Computed values

adsorbate-free Ru(0001), surface Ru atom (bonded to 9 Ru, and to C of the adsorbate; level with the adsorbate-free surface's top heavy atom; one of 3 alike) beside the adsorbed product of the step Pt(MeCp)Me3 → C9H15Pt* + H* (Pt(MeCp)Me3 dissociates at a C-H bond of the ring's methyl), coverage 0.99 per nm² | r2SCAN on r2SCAN+rVV10 geometries (remark: the product may have lower forms) | Bader charge on Ru in the ground state 0.09 e | Bader charge on core-ionised Ru, counting the hole's positive charge -0.21 e
bare RuAl(110) surface, surface Ru atom (bonded to 6 Al and 4 Ru, and to Cl of the adsorbate; level with the adsorbate-free surface's top heavy atom; one of 3 alike) beside reacted WOCl4 (split into Cl3OW (on Al and Ru) and Cl (on Al and Ru)), coverage 1.00 per nm² | r2SCAN on r2SCAN+rVV10 geometries (remark: other products may be lower) | Bader charge on Ru in the ground state -1.62 e | Bader charge on core-ionised Ru, counting the hole's positive charge -1.49 e | spread of the Ru 3d5/2 initial-state shifts across like atoms (highest minus lowest) 0.15 eV